Calculated properties

HSE06 + Boltzmann transport with a constant mean free path gives SnNi2Mg (No. 225) (r2SCAN structure) (remark: the same calculation in r2SCAN missed its lab check) a normal Hall coefficient at 295 K (low field, negative for n-type conduction) of 0.632 ×10⁻¹⁰ m³/C.
PBEsol + Boltzmann transport with a constant relaxation time predicts that Sn2Zn2Ba (No. 129) (r2SCAN structure) (remark: the same calculation in r2SCAN missed its lab check on Hall coefficients for a constant mean free path; may not be converged; so anisotropic that a polycrystal's value can lie far from the mean) has an ordinary low-field Hall coefficient R_H for B ∥ a at 295 K (negative for electrons) of 2.82 ×10⁻¹⁰ m³/C, a low-field ordinary R_H (295 K, H ∥ c) of 1.06 ×10⁻¹⁰ m³/C and a low-field ordinary Hall constant at 295 K, averaged over field directions (positive if hole-like) of 2.23 ×10⁻¹⁰ m³/C.
r2SCAN + SOC + Boltzmann transport with a constant mean free path gives Au2TiAl (Fm-3m) (r2SCAN structure) (remark: the same calculation in r2SCAN missed its lab check; the lattice has imaginary phonons at 295 K in one or more functionals) a normal Hall coefficient at 295 K (low field, negative for n-type conduction) of -3.88 ×10⁻¹⁰ m³/C.
r2SCAN + Boltzmann transport with a constant mean free path gives ZrPdGe (Pnma) (r2SCAN structure, axes b < a < c) (remark: this method missed its lab check; its Fermi surface is small, so slight doping could change this greatly; the bands' parts of the mean Hall coefficient nearly cancel, so unequal scattering could change even its sign) an ordinary low-field Hall coefficient R_H for B ∥ a at 295 K (negative for electrons) of -278 ×10⁻¹⁰ m³/C, an ordinary Hall effect (OHE) coefficient in a weak b-axis magnetic field at 295 K (negative for electrons) of 91.1 ×10⁻¹⁰ m³/C, a low-field ordinary R_H (295 K, H ∥ c) of 94.4 ×10⁻¹⁰ m³/C and a low-field ordinary Hall constant at 295 K, averaged over field directions (positive if hole-like) of -30.8 ×10⁻¹⁰ m³/C.
PBEsol + Boltzmann transport with a constant mean free path predicts that Zr5CSb3 (No. 193) (r2SCAN structure) (remark: the same calculation in r2SCAN missed its lab check) has an ordinary low-field Hall coefficient R_H for B ∥ a at 295 K (negative for electrons) of -4.64 ×10⁻¹⁰ m³/C, a low-field ordinary R_H (295 K, H ∥ c) of -6.64 ×10⁻¹⁰ m³/C and a low-field ordinary Hall constant at 295 K, averaged over field directions (positive if hole-like) of -5.30 ×10⁻¹⁰ m³/C.
r2SCAN + Boltzmann transport with a constant relaxation time gives CoW3B3 (No. 63) (r2SCAN structure, axes a < b < c) (remark: this method missed its lab check on Hall coefficients for a constant mean free path; the mean Hall coefficient's sign depends on the scattering that is assumed) an ordinary low-field Hall coefficient R_H for B ∥ a at 295 K (negative for electrons) of 5.68 ×10⁻¹⁰ m³/C, an ordinary Hall effect (OHE) coefficient in a weak b-axis magnetic field at 295 K (negative for electrons) of 0.943 ×10⁻¹⁰ m³/C, a low-field ordinary R_H (295 K, H ∥ c) of -7.84 ×10⁻¹⁰ m³/C and a low-field ordinary Hall constant at 295 K, averaged over field directions (positive if hole-like) of -0.404 ×10⁻¹⁰ m³/C.
HSE06 + Boltzmann transport with a constant mean free path predicts that ZnRhLa (No. 62) (r2SCAN structure, axes b < a < c) (remark: the same calculation in r2SCAN missed its lab check; a component's sign depends on the scattering that is assumed; so anisotropic that a polycrystal's value can lie far from the mean) has an ordinary low-field Hall coefficient R_H for B ∥ a at 295 K (negative for electrons) of -8.45 ×10⁻¹⁰ m³/C, an ordinary Hall effect (OHE) coefficient in a weak b-axis magnetic field at 295 K (negative for electrons) of -3.55 ×10⁻¹⁰ m³/C, a low-field ordinary R_H (295 K, H ∥ c) of -1.11 ×10⁻¹⁰ m³/C and a low-field ordinary Hall constant at 295 K, averaged over field directions (positive if hole-like) of -4.37 ×10⁻¹⁰ m³/C.
PBEsol + Boltzmann transport with a constant relaxation time gives Al2CuIr (No. 67) (r2SCAN structure, axes a < c < b) (remark: the same calculation in r2SCAN missed its lab check on Hall coefficients for a constant mean free path; a component's sign depends on the scattering that is assumed; so anisotropic that a polycrystal's value can lie far from the mean) an ordinary low-field Hall coefficient R_H for B ∥ a at 295 K (negative for electrons) of 60.1 ×10⁻¹⁰ m³/C, an ordinary Hall effect (OHE) coefficient in a weak b-axis magnetic field at 295 K (negative for electrons) of 31.0 ×10⁻¹⁰ m³/C, a low-field ordinary R_H (295 K, H ∥ c) of 26.1 ×10⁻¹⁰ m³/C and a low-field ordinary Hall constant at 295 K, averaged over field directions (positive if hole-like) of 39.1 ×10⁻¹⁰ m³/C.